Calculated properties

Task: estimate the r²SCAN result for Ru2N (R-3m).
Answer: volume 11.0 Å3/atom

Q: What does r²SCAN give for Re2SSe3 (P3m1) (on the lattice of W2SSe3)?
A: The electronic density of states near the Fermi level (within about 0.2 eV) is 0.811 states/eV per atom.